Computed values

SrAgIn2Ge (I4mm, no. 107) | r2SCAN | phonon contribution to the basal-plane electrical resistivity at 300 K: 12.08 μΩ·cm | phonon-induced electrical resistivity in the c direction at 300 K: 67.48 μΩ·cm | electron-phonon coupling parameter: 0.257 | electron mean free path at 300 K: 17.94 nm